PBE gives CoFeMoCr<sub>3</sub>B<sub>4</sub> in Pm a theoretical density of 7.394 g/cc, a mean NN distance of 2.033 Å, a cell length a of 5.491 Å, a unit-cell parameter b of 3.047 Å, a lattice constant c of 5.502 Å and a conventional unit-cell parameter β of 90.52 degrees. PBE+SOC gives a slab model of the (001) surface of K (roughly 8 Å in thickness, outermost K sites occupied by Li) (remark: doubtful) an electronic density of states near the Fermi level (within about 0.2 eV) of 0.930 states/eV per atom. PBE predicts that VTiO<sub>4</sub> in Cmmm has a magnetic moment per atom of 0.17 Bohr magnetons per atom. PBEsol gives RuW in R-3m an atomic volume of 14.6 Å^3/atom.